Formula & Space group & Case & Method & Remark & Result \\
\hline
the aqueous cleavage of the Si-O bond of Si(OSiH3)2(OH)-OSiH3 (a cluster model of SiO2) by HF with H3PO4 & - & 3 further explicit waters, etchant at 1 mol/L, its parts already together, associative path & LC-ωPBE-D3(BJ)/SMD//B3LYP-D4 & this method missed its lab check & Gibbs energy of the reactant complex relative to the separated reactants (25 °C) 32.4 kJ/mol; Gibbs energy of the first transition state relative to the separated reactants (Si-F forms, 25 °C) 66.2 kJ/mol; Gibbs energy of the first intermediate relative to the separated reactants (adduct, 25 °C) 44.7 kJ/mol; Gibbs energy of the second intermediate relative to the separated reactants (adduct, 25 °C) 37.9 kJ/mol; Gibbs energy of the third transition state relative to the separated reactants (Si-O breaks, 25 °C) 43.8 kJ/mol; Gibbs energy of the product complex relative to the separated reactants (25 °C) 22.2 kJ/mol \\
wurtzite AlN with Sc on 8.33% of the cation sites & - & (0001) film at +3% biaxial strain, one quasi-random Al44Sc4N48 cell, single domain & DFT-r2SCAN & not checked against measurements & piezoelectric constant e33 2.42 C/m²; piezoelectric constant e31 -0.46 C/m²; piezoelectric constant e15 -0.09 C/m²; piezoelectric constant e31,f of a clamped film -1.55 C/m² \\
aqueous conversion of [MoO2(H2PO4)2(OH)(H2O)]⁻ (octahedral, singlet, ligand bound by 2 phosphoryl O, protonated at phosphoryl O ×4) to [MoO2(HPO4)(H2PO4)(H2O)]⁻ (octahedral, singlet, ligand bound by 3 phosphoryl O, protonated at phosphoryl O ×3) & - & balanced by liquid water; ligand, in any protonation state: phosphate & ωB97M-V/SMD//B3LYP-D4 with 12 explicit outer waters and a learned potential's vibrations & not checked against measurements; unsure by about 10 kJ/mol & standard Gibbs energy change at 25 °C 9.0 kJ/mol \\
diamond cubic Si & Fd-3m & B on Si's site next to interstitial Cr, charge +1, spin 2, about Cs symmetry, nucleus: Cr with 1 B at 2.23 Å and 9 Si at 2.47 to 2.82 Å, part of the defect and with the most spin & r2SCAN on HSE06 geometries & - & net spin on the atom (in its Voronoi cell) 3.422 electrons \\
amorphous InGaZnO$_{4}$ & - & Ga atom (bonded to 4 O; to 5 O without the defect; 3.78 Å from the defect) at an O vacancy holding one H (charge -1; as H on metal; the missing O was bonded to 1 Ga and 2 Zn; nearest metals Ga at 1.8 Å, Zn at 2.1 Å, In at 2.5 Å, Zn at 3.0 Å and Zn at 3.4 Å) & DFT-r2SCAN & not checked against measurements; a learned potential made the glass; metals trap two of the electrons, and in HSE06 such forms are almost never as stable as charge +1; includes a lasting rearrangement of the glass; without the cell's charged background, about 0.2 eV higher per unit of positive charge; with the core hole its sign may differ & initial-state Ga 1s binding-energy shift (relative to its element's mean in the defect-free film) 0.23 eV; initial-state Ga 1s binding-energy shift (relative to the same atom without the defect) 0.11 eV \\
amorphous indium-gallium oxide (1:2 In:Ga) & - & In atom (neighbours O at 2.10, 2.14, 2.19, 2.23, 2.28 and 2.41 Å; H at 2.05 Å; nearest metal Ga at 3.13 Å; 2.05 Å from the defect) at an O vacancy holding two H (charge +1; as two H on metals; the missing O was bonded to 1 In and 2 Ga; nearest metals Ga at 1.8 Å, In at 2.4 Å, In at 3.1 Å, Ga at 3.3 Å and Ga at 3.4 Å) & DFT-r2SCAN & a learned potential made the glass; this form is never the stable one in HSE06 & net s spin on the atom (in its PAW sphere) -0.004 electrons; net p spin on the atom (in its PAW sphere) 0.000 electrons; net d spin on the atom (in its PAW sphere) 0.007 electrons \\
bare W(110) & - & Cl atom (in Cl3W; bonded to W, and to W of the surface) of reacted WCl5 (split into Cl3W (on W) and 2 × Cl (on W)), coverage 0.88 per nm² & PBEsol ΔSCF on r2SCAN+rVV10 geometries & not checked against measurements; other products may be lower & core-level Cl 2p3/2 binding-energy shift (relative to Cl bonded to H in gaseous HCl, after adding the adsorbate-free surface's work function) -3.33 eV \\
fluorine interstitial (F_i) in a-In-Ga-Zn-O with In:Ga:Zn = 2:1:3 & - & charge state -1, fluoride ion, F–Zn bond lengths 1.97, 2.05 and 2.45 Å & DFT-r2SCAN & a learned potential made the glass & highest harmonic wavenumber of the defect's atoms, with the host held 400 cm-1; Bader charge of that F -0.80 e \\
electron-impact cracking of YOBr gas to YO⁺ + Br + 2e⁻ & - & - & PBE0-D3(BJ)//ωB97X-D3(BJ) & not checked against measurements & thermochemical threshold energy at 0 K 10.20 eV \\
wurtzite ZnO alloyed with Li and B at 16.7% and 16.7% of the cation sites, respectively & - & zero stress, single Zn$_{32}$Li$_{8}$B$_{8}$O$_{48}$ SQS, lowest-energy unconstrained switching path found, 48 f.u. reversed & r2SCAN+rVV10 & - & volume per cation site (at the transition state) 21.61 Å³; c/a ratio (at the transition state) 1.619; theoretical band gap (at the transition state) 1.64 eV \\
SiI adsorbed on Si-terminated tetragonal MoSi2(112) & - & - & rev-vdW-DF2 & this method missed its lab check; the surface itself rearranges; some starts fell apart, so it may be short-lived & formation energy (against SiH4(g), HI(g) and H2(g)) -1.22 eV \\
monoclinic P21/c HfO$_{2}$ with 3.12% cation-site Ba doping and 1.56% of O sites vacant for charge compensation & - & epitaxially strained to the (001) plane of the polar phase at -3% biaxial strain, in its own lowest-energy orientation, single Hf$_{31}$BaO$_{63}$ SQS & DFT-PBEsol & not checked against measurements & shortest edge of the pseudocubic cell 4.870 Å; middle edge of the pseudocubic cell 5.091 Å; longest edge of the pseudocubic cell 5.396 Å \\
gas-phase ligand exchange between Ni(CH$_{2}$CHCH$_{2}$)$_{2}$ and Zn(C$_{2}$H$_{5}$)$_{2}$ to form Ni(CH$_{2}$CHCH$_{2}$)(C$_{2}$H$_{5}$) and Zn(CH$_{2}$CHCH$_{2}$)(C$_{2}$H$_{5}$) & - & - & transition-state theory with Eckart tunneling on PW6B95-D3(BJ)//ωB97X-D3(BJ) & not checked against measurements & log10 of the rate constant in cm³ molecule⁻¹ s⁻¹ (100 °C, high-pressure limit) -21.0; log10 of the rate constant in cm³ molecule⁻¹ s⁻¹ (200 °C, high-pressure limit) -18.4; log10 of the rate constant in cm³ molecule⁻¹ s⁻¹ (300 °C, high-pressure limit) -17.4; log10 of the rate constant in cm³ molecule⁻¹ s⁻¹ (400 °C, high-pressure limit) -17.1 \\
step from NH$_{3}$* + Br* to NH$_{2}$* + HBr* on the C49-TiSi$_{2}$(021) slab terminated by silicon (axes chosen so that b > c > a) & - & - & harmonic transition-state theory on r2SCAN+rVV10//rev-vdW-DF2 & the same calculation in rev-vdW-DF2 missed its lab check on barriers & log10 of the forward rate constant in s⁻¹ (200 °C, per site at unit coverages) 2.5; log10 of the forward rate constant in s⁻¹ (300 °C, per site at unit coverages) 4.3; log10 of the forward rate constant in s⁻¹ (400 °C, per site at unit coverages) 5.6; log10 of the backward rate constant in s⁻¹ (300 °C, per site at unit coverages) 8.9 \\
the reaction cyclo[CCH(O)CH2CHCHCH]* → cyclo[CCH(O)CHCHCHCH]* + H* on Ru(10-11) & - & - & RPBE//rev-vdW-DF2 & not checked against measurements & reaction energy (each species adsorbed separately) -0.36 eV \\
vanadium–gallium neutral-atom pair in isolation & - & sign convention: + for a positive Ga end, state: lowest found & scalar-relativistic r2SCAN & - & dipole moment (0.6 Å apart) -2.51 D; dipole moment (0.7 Å apart) -3.22 D; dipole moment (0.8 Å apart) -3.76 D; dipole moment (0.9 Å apart) -5.38 D; dipole moment (1 Å apart) -5.76 D; dipole moment (1.1 Å apart) -5.37 D \\
the gas-phase dissociative electron attachment e⁻ + ScCl2(SMe) → ScCl2⁻ + SMe & - & - & B2GP-PLYP-D3(BJ)//ωB97X-D3(BJ) & not checked against measurements & thermochemical threshold energy at 0 K 2.26 eV \\
hexagonal tantalum(III) nitride (TaN) & P-6m2, No. 187 & vacancy-assisted copper migration, on the Ta sublattice, in a pair with one Ta vacancy & optB86b-vdW on r2SCAN geometries & not checked against measurements; activation energies built on it missed their lab check & migration barrier (within the (001) plane) 3.05 eV; upper bound on the migration barrier (in all three dimensions) 4.34 eV; top of the highest hop in which the guest moves (above the lowest guest-vacancy pair) 1.06 eV \\
[SbF$_{2}$(OH)$_{4}$]- in aqueous media & - & singlet octahedral complex & B3LYP-D4/C-PCM with no outer waters & - & highest harmonic wavenumber 3770 cm-1 \\
TiN(100) + 8.4 Cl/nm² (adsorbed on the bare surface) & - & lateral cell area of 0.71 nm² & r2SCAN+rVV10 & from a provisional projection & mean Cl-Ti ICOHP (added Cl bonded to 1 Ti) -5.06 eV; mean Cl-Ti bond order ICOBI (added Cl bonded to 1 Ti) 1.05 \\
gaseous TiCl(OH)3 & - & name: chlorotrihydroxotitanium & ωB97M-V//ωB97X-D3(BJ) & - & Cl 3p share of the orbital emptied by vertical ionization 81 %; O 2p share of the orbital emptied by vertical ionization 17 %; root-mean-square radius of the orbital emptied by vertical ionization 1.6 Å \\
Mn segregant at the N-terminated Cu(111)/WC-type TaN(0001) coincidence interface & - & areal solute density 1/0.66 nm⁻², commensurate 4:3 surface cells, θ = 30°, ε(TaN) = -0.6%, -0.6% & DFT-PBEsol & the same calculation in r2SCAN missed its lab check; an idealized interface, with no sites tried inside the TaN; the fracture surfaces are metastable & Rice-Wang change in the work of separation per solute atom (negative if embrittling) (solute on the Cu fracture surface) 1.06 eV \\
gaseous ScCl3(NCMe)⁻ & - & doublet, anion of: (acetonitrile)trichloroscandium & ωB97X-D3(BJ) & - & Hirshfeld charge on the Sc atom 0.42 e; Hirshfeld charge on each Cl atom -0.35 e; Hirshfeld charge on the acetonitrile ligand -0.37 e; Hirshfeld spin population on the Sc atom 0.12; Hirshfeld spin population on each Cl atom 0.01; Hirshfeld spin population on the acetonitrile ligand 0.86 \\
HfZrO4 & Pc & Mg on Hf's site, polar orthorhombic phase, Hf and Zr in alternate (001) planes, charge -1, spin 1/2, about C1 symmetry, nucleus: Zr with 7 O at 2.01 to 2.28 Å, 2.28 Å from the atom with the most spin & DFT-HSE06 & - & quadrupole coupling eQVzz/h of ⁹¹Zr -35.6 MHz; field-gradient asymmetry η 0.49; net spin on the atom (in its Voronoi cell) -0.010 electrons; net s spin on the atom (in its PAW sphere) -0.002 electrons; net d spin on the atom (in its PAW sphere) -0.008 electrons \\